## bare Ru(0001) versus methylated amorphous SiO2 (SiOCH model) with 2.8 Si-CH3 per nm² and 1.4 OH per nm², initial uptake of tricarbonyl(2,3-dimethylbutadiene)ruthenium after the inhibitor (dimethylamino)trimethylsilane (100 Pa; a full layer wherever it stays), precursor pressure at the surface 10 Pa
transition-state theory on optB88-vdW//r2SCAN+rVV10 (no better than guessing on published processes) results
remark: r2SCAN+rVV10 missed its lab check on sticking probabilities; first steps on ideal surfaces, not a film's selectivity; one patch of a glass that a learned potential made; the slab may have a lower form; this approach missed its lab check on selectivity; uptake on Ru(0001) is rough; uptake on SiOCH is rough
log10 of the uptake rate ratio of Ru(0001) to SiOCH at 150 °C: 6.4